Calculated properties

manganese mononitride (No. 5) | DFT (r2SCAN) | density: 6.10 g/cm³ | energy above competing phases: 22 meV/atom | cohesive energy: 4.57 eV/atom | states at Fermi level: 0.29 per eV per atom
Sn2Sr3O7 (No. 63) | DFT (r2SCAN) | density: 5.97 g/cm³ | energy above competing phases: 1 meV/atom | cohesive energy: 5.22 eV/atom
cadmium(II) telluride (No. 129) | r2SCAN+rVV10 | density: 6.41 g/cm³ | energy above competing phases: 112 meV/atom | cohesive energy: 2.32 eV/atom; vs experiment: CdTe (F-43m): cohesive energy 2.2 eV per atom; CdTe (cubic, F-43m): density 5.86 g/cm³
Au7In8Se16I (Pmm2) | HSEsol | density: 6.63 g/cm³
Al3Ir4KGe (No. 129) | r2SCAN+rVV10 | density: 10.58 g/cm³ | energy above competing phases: 43 meV/atom | cohesive energy: 5.93 eV/atom | states at Fermi level: 0.25 per eV per atom
Ta3CdBaTl3O14 (No. 166) | r2SCAN+rVV10 | density: 9.17 g/cm³ | cohesive energy: 5.69 eV/atom
tungstia (No. 31) | r2SCAN+U | density: 6.36 g/cm³ | energy above competing phases: 8 meV/atom; vs experiment: WO3 (P21/c): density 7.16 g/cm³
BaHgTe2 (Pca21) | r2SCAN+rVV10 | density: 6.58 g/cm³ | energy above competing phases: 35 meV/atom | cohesive energy: 3.10 eV/atom
Sr3Sb2O (P-62m) | DFT (r2SCAN) | density: 4.93 g/cm³ | energy above competing phases: 134 meV/atom | cohesive energy: 3.85 eV/atom
ZrSiAs (P4/nmm) | DFT (r2SCAN) | density: 5.92 g/cm³ | energy above competing phases: 64 meV/atom | cohesive energy: 5.23 eV/atom | states at Fermi level: 0.30 per eV per atom
GaCd8Cu15PbSi7Te32 (No. 1) | HSEsol | density: 5.91 g/cm³ | energy above competing phases: 44 meV/atom
TiMn8Sr5Ba4O27 (No. 160) | r2SCAN+U | density: 5.40 g/cm³ | energy above competing phases: 34 meV/atom
InMgAsTe (No. 160) | DFT (r2SCAN) | density: 4.59 g/cm³ | energy above competing phases: 54 meV/atom | cohesive energy: 2.98 eV/atom
AgCu2Ti3 (No. 129) | DFT (r2SCAN) | density: 6.85 g/cm³ | energy above competing phases: 63 meV/atom | cohesive energy: 4.17 eV/atom | states at Fermi level: 0.63 per eV per atom
HfSc4N5 (No. 71) | DFT (r2SCAN) | density: 6.25 g/cm³ | energy above competing phases: 6 meV/atom | cohesive energy: 6.83 eV/atom | states at Fermi level: 0.13 per eV per atom
Bi3O2S2I (No. 107) | r2SCAN+D4 | density: 7.68 g/cm³ | energy above competing phases: 0 meV/atom